[PBE] TaWSi4 in Cmmm, orthorhombic, neutral Si_W, periodic cell with 36 atoms: electronic density of states near the Fermi level (within about 0.4 eV) = 0.248 states/eV per atom